Q: What does N12 give for hexagonal URhAl in No. 189?
A: The energy of formation is -0.59 eV/atom.

Q: What does DFT-PBEsol give for β-CuCNS in No. 160?
A: The elastic constant C33 is 236.1 GPa, the elastic constant C44 is 8.72 GPa, the Poisson's ratio (Hill average) is 0.365, the longitudinal speed of sound in a polycrystal is 5.146 km/s, the transverse speed of sound in a polycrystal is 2.374 km/s and the elastic Debye temperature is 311.5 K.